| compound | method | remark | barrier to pass through the sheet from its deepest site [eV] |
|---|---|---|---|
| single Al atom on freestanding pristine monolayer 1T-ZrS2 | r²SCAN+rVV10 | not checked against measurements; may not be converged | 2.96 |